(11-20) rhombohedral GaAlSb2 surface (R3m, #160), 11.0 Å thick film | revPBE | ionization potential (IP) 4.45 eV
monoclinic SnGeSb4Te8 (C2/m, #12), isolated sheet, N = 2 layers | HSE06@PBE | ionization potential (IP) 4.65 eV
LuInAsCl, neutral indium-on-lutetium antisite defect in a sheet, 36-atom simulation cell | WC (remark: doubtful) | ionization potential (IP) 5.04 eV
(001) orthorhombic BaSiN2 surface (Cmce, #64), 7.6 Å thick film | PBEsol | ionization potential (IP) 3.19 eV
(010) monoclinic InGa3P4 surface (Cm, #8), 9.8 Å thick film | PBEsol | ionization potential (IP) 5.28 eV
(11-20) trigonal Ga3AsSb2 surface (P3m1, #156), 4.3 Å thick film | r²SCAN+D4 | ionization potential (IP) 5.19 eV
orthorhombic PbSn3O4 (Amm2, #38), isolated sheet, 1 ML | LDA (remark: doubtful) | ionization potential (IP) 5.01 eV
rhombohedral InSbTe3 (R3m, #160), isolated sheet, 1 ML | optB88-vdW (remark: doubtful) | ionization potential (IP) 4.98 eV